According to B3LYP, tetragonal KCdSb (P4/nmm, no. 129) (-3% equibiaxial strain in (001), other strain components zero) has a calculated band gap of 0.84 eV. At the HSE06 hybrid DFT level, YCrO3 (Pnma) (spins alternating (001) planes) shows a calculated band gap of 4.17 eV. At the r2SCAN meta-GGA level, hexagonal trirubidium arsenide (biaxially strained by +2% in the (0001) plane) shows a calculated band gap of 0.17 eV. At the DFT (PBE) level, L12 MnNi3 (Pm-3m) (-2% uniaxial strain along [111]) shows a calculated band gap of 0.00 eV. In the lab, unstrained MnNi3 (ordered fcc, Pm-3m) shows a band gap of 0 eV (metallic, no gap). According to GW (G0W0@PBE), cubic CsPbBr3 (Pm-3m) has a calculated band gap of 2.72 eV. According to DFT (PBE), monoclinic ordered Ni2Ge0.25Si0.75 (Pm, no. 6) has a calculated band gap of 0.00 eV. According to HSE03, monoclinic ordered NbAs0.25P0.75 (Cc, no. 9) (Cc atomic arrangement with 50% mixed pairs) (remark: doubtful: the step to a band edge, which was taken from another method's bands, may not hold here) has a calculated band gap of 0.00 eV. At the DFT-LDA level, tetragonal CuScF2Cl2 (P4mm, no. 99) shows a calculated band gap of 0.00 eV. According to HSE06@PBE, orthorhombic SrAgPO4 (Cmcm, no. 63) has a calculated band gap of 3.70 eV. At the PBE+D3(BJ) level, monoclinic ordered Sn0.25Ge0.5Si0.25O2 (C2, no. 5) (biaxially strained by +1.5% in the (100) plane) shows a calculated band gap of 3.01 eV. At the HSE06 hybrid DFT level, Ge2Si (P3m1) shows a calculated band gap of 0.68 eV. According to r2SCAN meta-GGA, Zn3InGaO6 (R3m) (+3% uniaxial strain along [0001]) has a calculated band gap of 1.28 eV. In experiments on Zn3InGaO6 (amorphous), the optical gap is 2.95 eV (298 K, nominal target composition, film Zn content differs, Tauc plot). According to DFT-LDA, monoclinic Hf2ZrS6 (C2/m, no. 12) (biaxially strained by +0.5% in the (001) plane) has a calculated band gap of 0.63 eV. At the TASK level, Ge5SiN8 (I-4) shows a calculated band gap of 3.47 eV. According to HSEsol, D019 trititanium aluminide ([0001]–[1-100] shear strain: +2.4%) has a calculated band gap of 0.00 eV. In the lab, unstrained Ti3Al (P63/mmc) shows a band gap of 0 eV (metallic, no gap). At the DFT (PBE) level, orthorhombic rubidium hydroxide (RbOH) (Cmcm, no. 63) shows a calculated band gap of 2.88 eV.